First-principles data

α-CsCl by HSE06+D3 → TO phonon frequency at Γ 102 cm^-1; vs observed: zone-centre TO phonon 99 cm⁻¹ (infrared reflectivity oscillator fit)
ferroelectric NaNO2 by r2SCAN meta-GGA (remark: the highest polar mode's) → TO phonon frequency at Γ 1367 cm^-1
cubic BaZrO3 in Pm-3m, No. 221 by HSEsol (remark: the highest polar mode's) → TO phonon frequency at Γ 519 cm^-1
NaCl-type YbS by PBE+D3 → TO phonon frequency at Γ 239 cm^-1; vs observed: zone-centre TO phonon 199 cm⁻¹ (IR)
Li3NiCoMnO6 in C2, No. 5 by HSE06 hybrid DFT (remark: the highest polar mode's) → TO phonon frequency at Γ 632 cm^-1
anosovite-type Ta3N5 by r2SCAN meta-GGA (remark: the highest polar mode's) → TO phonon frequency at Γ 859 cm^-1
rock-salt TiN by r2SCAN+D4 → TO phonon frequency at Γ 530 cm^-1
wulfenite (PbMoO4) in I41/a, No. 88 by PBE+U (remark: the highest polar mode's) → TO phonon frequency at Γ 743 cm^-1